Calculated properties

crystal; case; theory; Br-Br distance at the transition state, a bond that the reaction breaks [Å]
(110) surface of germanium with one F atop every top-layer Ge atom; "etch step Br2(g) → Br (on a further Ge) + Br (on the site's own Ge), with the surface's Ge-F and Ge-Ge parted, and Ge-F formed (the first reaction of Br2 near the Ge-Ge back bond of (*Ge)GeF3; once the site has reacted with 2 F2), 1.36 nm² cell"; r2SCAN+rVV10; 2.54